Formula & Space group & Functional & Result \\
\hline
aluminum orthoarsenate & F-43m, #216 & PBEsol+U & m$_e$* 0.51 m_e \\
Cu2 Ga1 In1 O4 & P2/m, #10 & vdW-DF-C09 & harmonic mean of the directional hole effective masses 1.164 m_e \\